{"formula": "clean Si(100)-p(2×2) surface with asymmetric dimers", "case": "N atom (bonded to 2 C and Si) of intact adsorbed SiH(NMe2)3, coverage 0.85 per nm²", "xc": "PBEsol ΔSCF on r2SCAN+rVV10 geometries", "remark": "its lab check passed, but had no case like this; at best metastable, as a reacted form is lower", "BE(N 1s) relative to E_vac of the surface prior to adsorption (single-line experimental calibration) [eV]": 405.42}
{"formula": "the reaction RuO(PhEt)* → RuO* + PhEt* on Ru(10-11)", "case": "PhEt: ethylbenzene", "xc": "harmonic transition-state theory on RPBE//rev-vdW-DF2", "log10 of the forward rate constant in s⁻¹ at 200 °C": 11.5, "log10 of the forward rate constant in s⁻¹ at 300 °C": 11.8, "log10 of the forward rate constant in s⁻¹ at 400 °C": 11.9, "log10 of the backward rate constant in site⁻¹ s⁻¹ at 300 °C and unit coverages": 8.9}
{"formula": "gaseous SeO2Br", "case": "name: bromodioxoselenium", "xc": "binary-encounter-Bethe (BEB) theory on Hartree-Fock orbitals with an ωB97M-V threshold", "remark": "not checked against measurements; its ionization threshold is unsure", "electron-impact total ionization cross section (TICS) at 100 eV [Å²]": 8.73, "electron-impact total ionization cross section (TICS) at 200 eV [Å²]": 7.14, "electron-impact total ionization cross section (TICS) at 500 eV [Å²]": 4.28, "electron-impact total ionization cross section (TICS) at 1000 eV [Å²]": 2.62}
{"formula": "zinc- and hafnium-codoped wurtzite AlN, with 16.7% and 16.7% of cation sites occupied, respectively", "case": "stress-free, one quasi-random Al32Zn8Hf8N48 cell", "xc": "r2SCAN+rVV10", "mean qB(Al) [e]": 2.50, "mean qB(Zn) [e]": 1.09, "mean qB(Hf) [e]": 2.33, "mean qB(N) [e]": -2.23}
{"formula": "gas-phase abstraction Ir(EtCp)(cod) + CH3 → Ir(cyclo[C(CHCH3)CHCHCHCH])(cod) + CH4", "case": "cod: 1,5-cyclooctadiene", "xc": "ωB97X-D3(BJ)", "entropy of activation at 298 K and 1 bar (doublet pathway, from separated reactants) [J/(mol K)]": -141.5, "ΔZPE‡ (doublet, relative to separated reactants) [kJ/mol]": -3.0}
{"formula": "C at the [1-10] Σ11 (113) symmetric tilt grain boundary in bcc Mo", "case": "one solute atom per 0.99 nm²", "xc": "r²SCAN", "remark": "not checked against measurements", "surface segregation energy from an interstitial site in bulk Mo, solute at its most stable site on either fracture surface (negative if bound) [eV]": -2.41}
{"formula": "decomposition of adsorbed Al(N(CH3)2)(Me-amd) to adsorbed Al(Me-amd) and adsorbed N(CH3)2 on the Al/Sc-terminated (111) surface of Al3Sc", "case": "Me-amd: N,N'-dimethylacetamidinate", "xc": "harmonic transition-state theory on RPBE//rev-vdW-DF2", "log10 of the forward rate constant in s⁻¹ at 200 °C": 0.7, "log10 of the forward rate constant in s⁻¹ at 300 °C": 2.8, "log10 of the forward rate constant in s⁻¹ at 400 °C": 4.3, "log10 of the backward rate constant in site⁻¹ s⁻¹ at 300 °C and unit coverages": 9.8}
{"formula": "aqueous conversion of [TiO(C2H4NO2)(OH)2(H2O)]⁻ (distorted octahedral, singlet, ligand bound by 1 amine N and 1 carboxyl O) to [TiO(C2H4NO2)(OH)2]⁻ (square pyramidal, singlet, ligand bound by 1 amine N and 1 carboxyl O)", "case": "balanced by liquid water; ligand, in any protonation state: glycinate", "xc": "LC-ωPBE-D3(BJ)/SMD//B3LYP-D4 with no outer waters", "remark": "not checked against measurements", "standard Gibbs free energy change at 25 °C [kJ/mol]": -9.7}
{"formula": "reaction Mo(cyclo[CCHCHCHCHCH])(C6H6)* → Mo(C6H6)* + cyclo[CCHCHCHCHCH]* on Mo/N-terminated β-Mo2N(001)", "xc": "harmonic transition-state theory on rev-vdW-DF2", "remark": "this method missed its lab check on barriers; a much lower path may exist", "log10 of the forward rate constant in s⁻¹ at 200 °C": -6.1, "log10 of the forward rate constant in s⁻¹ at 300 °C": -2.8, "log10 of the forward rate constant in s⁻¹ at 400 °C": -0.5, "log10 of the backward rate constant in site⁻¹ s⁻¹ at 300 °C and unit coverages": 2.9}
{"formula": "gas-phase dissociative ionization e⁻ + MoCpMe → MoMe⁺ + Cp + 2 e⁻", "xc": "CCSD(T)//ωB97X-D3(BJ)", "remark": "not checked against measurements; some of this molecule's thresholds have a large triples correction", "thermochemical threshold Eth(0 K) [eV]": 10.84}
{"formula": "the reaction HF* → F* + H* on Al-terminated Al3Ti(110)", "xc": "r2SCAN+rVV10//rev-vdW-DF2", "remark": "not checked against measurements", "reaction energy with each species adsorbed separately [eV]": -1.49}
{"formula": "single Cr atom on free-standing monolayer 1H-MoTe2 with a single Mo vacancy", "xc": "rev-vdW-DF2 on r2SCAN+rVV10 geometries", "remark": "the same calculation in r2SCAN+rVV10 missed its lab check", "binding energy at the most stable site, relative to the free atom (positive = bound) [eV]": 7.44, "ETS (through-sheet penetration, free atom = 0) [eV]": -2.52, "relative energy of the deepest site (zero: adatom on pristine sheet) [eV]": -6.34, "energy at the through-sheet saddle point with respect to an adatom on the defect-free sheet [eV]": -1.42}
{"formula": "amorphous Si40O70 (SiOₓ, x = 1.75)", "case": "reaction Si-O + H2O → Si-OH + H-O of one molecule with one Si-O bond, at one 1.62 Å bond picked as typical, with the attacked Si bonded to 4 O, and the leaving O to 2 Si at an angle of 127° to the bond, at the transition state", "xc": "r2SCAN+rVV10", "remark": "the glass is a bond-switching model", "imaginary vibrational frequency with the remaining glass atoms frozen [1/cm]": 742, "Si···O separation of the attacked centre and the leaving atom [Å]": 1.97, "interatomic distance from the attacked Si center to the O of the reacting molecule [Å]": 1.77, "distance of the transferred hydrogen atom from the molecule's oxygen atom [Å]": 1.20, "O(leaving)–H(transferred) distance [Å]": 1.20}
{"formula": "H-precovered Si0.25Ge0.75(001)-(2×1), reaction site excepted, under −3.0% epitaxial strain to match Si", "case": "reaction Si2H6(g) → SiH3* + SiH3* (dissociative adsorption) at the two atoms of one dimer (bare Si and bare Si), 2.36 nm² cell", "xc": "rev-vdW-DF2//r2SCAN+rVV10", "remark": "r2SCAN+rVV10 missed its lab check on barriers; one random arrangement of the alloy", "Ea (relative to the adsorbed state) [eV]": 0.44, "transition-state energy relative to the separated reactants [eV]": 0.00, "activation energy of the reverse reaction [eV]": 2.35, "energetic span δE, max(Ej − Ei) with state j after state i [eV]": 0.44}
{"formula": "gaseous SiCl2(dmae)", "case": "name: dichloro(2-dimethylaminoethoxo)silicon", "xc": "ωB97M-V//ωB97X-D3(BJ)", "remark": "not checked against measurements", "AEA to a weakly bound anionic complex of fragments [eV]": 2.31}
{"formula": "TiZn16", "sg": "Cmcm", "xc": "optB88-vdW//rev-vdW-DF2", "remark": "not checked against measurements", "E_f [eV/atom]": -0.05}
{"formula": "N dangling bond (backed by three Ga) with added H near the interface of Al2O3 on GaN(0001)", "case": "1.2 Å into the GaN from interface 2, the N face, (000-1), of GaN against Al2O3", "xc": "r²SCAN", "remark": "one site in one model; a lower structure may be missing; not checked against measurements", "binding energy of H relative to a free H atom (positive if bound), charge state 0 before and after binding [eV]": 4.75, "energy cost of removing the bound H as a free atom with the Fermi energy at the valence band edge Ev of GaN [eV]": 4.75, "binding energy relative to an isolated H atom with the Fermi level at midgap of GaN (positive = bound) [eV]": 4.32, "Eb vs. free H atom (EF = Ec of GaN, > 0 if bound) [eV]": 3.14}
{"formula": "borophosphosilicate glass with three B and two P to 14 Si (modelled as Si28B6P4O75)", "case": "reaction B-O + NH3 → B-NH2 + H-O of one molecule with one B-O bond, at one 1.37 Å bond picked as typical, with the attacked B bonded to 3 O, and the leaving O to 1 B and 1 Si at an angle of 138° to the bond", "xc": "rev-vdW-DF2 on r2SCAN+rVV10 geometries", "remark": "the same calculation in r2SCAN+rVV10 missed its lab check on reaction energies; the glass is a bond-switching model", "reaction energy relative to the gas-phase molecule and the pristine glass (negative = exothermic) [eV]": 0.33}
{"formula": "Au2Si2Y", "sg": "I4/mmm", "case": "averaged over orientations, single crystal with fully diffuse surfaces", "xc": "r2SCAN with spin–orbit coupling + a Boltzmann size-effect model", "remark": "not checked against measurements; its bulk resistivity comes from a calculation that missed its lab check", "square-wire resistivity at 295 K and 5 nm linewidth [uOhm cm]": 55.2, "square-wire resistivity at 295 K and 10 nm linewidth [uOhm cm]": 37.6, "square-wire resistivity at 295 K and 20 nm linewidth [uOhm cm]": 28.7, "square-wire resistivity at 295 K and 50 nm linewidth [uOhm cm]": 23.6}
{"formula": "polar Pca2₁ Hf0.5Zr0.5O2 containing Sr on 6.25% of cation sites together with compensating O-site vacancies on 3.12% of O sites", "case": "(001) film at 0% biaxial strain, one quasi-random Hf15Zr15Sr2O62 cell, single domain, axis 1 the long one and 3 along the polarization as counted from fluorite", "xc": "r2SCAN+rVV10", "remark": "not checked against measurements", "second-order elastic constant C44 [GPa]": 87, "second-order elastic constant C55 [GPa]": 78, "second-order elastic constant C66 [GPa]": 105}
{"formula": "cubic diamond (carbon)", "case": "substitutional Pd (Pd_C)", "xc": "DD-RSH-CAM", "d_min(Pd–C), q = +2 [Å]": 1.83, "off-center displacement of Pd (charge state +2) [Å]": 0.03, "d_min(Pd–C), q = +1 [Å]": 1.84, "off-center displacement of Pd (charge state +1) [Å]": 0.10, "d_min(Pd–C), q = 0 [Å]": 1.81, "off-center displacement of Pd (charge state 0) [Å]": 0.24}
{"formula": "3R-MoS2", "sg": "R3m", "case": "In on Mo's site", "xc": "r2SCAN+rVV10 with HSE06 band edges", "remark": "this method missed its lab check", "transition level ε(1-/0) measured from the VBM [eV]": 0.48, "transition level ε(1-/0) measured down from the CBM [eV]": 0.95, "transition level ε(2-/1-) measured from the VBM [eV]": 0.94, "transition level ε(2-/1-) measured down from the CBM [eV]": 0.49}
{"formula": "α-cristobalite SiO2(101) surface with 4.9 single silanol groups per nm²", "case": "band of the skeletal bend at N bonded to two C and Hf (mixed with the torsion of CH3 bonded to N; Hf-N stretch of N bonded to two C and Hf; one mode per cell) at the reacting site after the step O-Hf(C5H5)(NMe2)2* → O-HfH(C5H5)(NMe2)* + MeN=CH2 (earlier: HfCp(NMe2)3 binds at O-H and loses NMe2 as HNMe2), 1.6 nm² cell", "xc": "r2SCAN+rVV10", "remark": "the product may have lower forms", "band composition (share of the assigned motion) [%]": 25}
{"formula": "zirconium(III) nitride", "sg": "Fm-3m", "case": "free-standing 0.4 nm thick (111) film, 3 atomic layers, both faces Zr-terminated", "xc": "r²SCAN", "remark": "not checked against measurements; magnetic here, unlike the bulk, perhaps spuriously", "E − E_bulk per atom (0 K, μ of excess atoms set to that of metallic Zr) [eV/atom]": 0.682, "0 K surface excess energy per nominal area with a metallic Zr reservoir for off-stoichiometric atoms [J m⁻²]": 1.80}